Simulation summary

a mean-field microkinetic model on r2SCAN+rVV10//rev-vdW-DF2 (worse than guessing on published processes) gives thermal ALD of Cu on Cu(111) using Cu(hfac)(cod) followed by NH3 (doses: 10 Pa for 2 s then 100 Pa for 10 s, with 5 s purges, cod: 1,5-cyclooctadiene, hfac: hexafluoroacetylacetonate) (remark: this model missed its lab check; the precursor already loosens a ligand as it lands; the model has no sink for the precursor's carbon, so any that stays limits growth; saturation is unsure, as dense layers rebuild the surface; no growth of Cu, with solid C favoured; that may be false, as this functional puts deposition too far uphill; a gap in growth may be false, as a full layer can jam in the model) a net per-cycle Cu growth at 200 °C of 0.00 atoms/nm², a net per-cycle Cu growth at 300 °C of 0.00 atoms/nm² and a net per-cycle Cu growth at 400 °C of 0.00 atoms/nm².